We ran SevenNet-l3i5 (machine-learned potential) on In3PAs2 (Imm2) and found that its V/N is 28.6 A^3/atom. When MnAu3In (P2_1/m) is calculated with HISS, the theoretical energy gap is 0.00 eV. When rhombohedral Lu6MoO12 (R-3) (under uniaxial strain of -3% in the [0001] direction) is calculated with r²SCAN, the hole conductivity effective mass (directional harmonic mean) is 2.131 m_0, the elastic strain energy is 9.971 meV atom⁻¹ and the applied uniaxial stress (σ > 0 for tension) is -7.902 GPa. We ran rVV10 on VTaMoMn (P4_2/mmc) and found that its theoretical energy gap is 0.00 eV. When CuPt3Au3In3 (P3m1) is calculated with r²SCAN, the near-Fermi-level density of states (DOS, window half-width ≈ 0.2 eV) is 0.335 states/eV per atom. When BaPrAlO4 (I4mm) is calculated with SevenNet-l3i5 (machine-learned potential) (remark: doubtful: it relaxed to a cell whose proportions differ from the given one's by over 8%), the second-order elastic constant C44 is 71.59 GPa, the Poisson's ratio (Hill) is 0.260, the longitudinal sound speed in the polycrystalline material is 5.689 km s⁻¹, the speed of sound (shear waves, polycrystal) is 3.239 km s⁻¹ and the Debye characteristic temperature from elastic data is 444.1 K. When ordered Hf0.5Ti0.5SiO4 (I-4m2) is calculated with HSE06, the theoretical energy gap is 4.26 eV. We ran GLLB-SC on YAuOS (Cmme) (+2% (001) biaxial strain) and found that its hole conductivity effective mass (directional harmonic mean) is 0.403 m_0.